Simulation summary

Q: What does PBEsol give for Br$_{6}$Li$_{2}$U(010) (space group C2/m) (film 11.7 angstroms in thickness) (remark: doubtful: the run may have ended in a false, metastable or unconverged electronic or spin state)?
A: The surface energy is 0.06 J/m².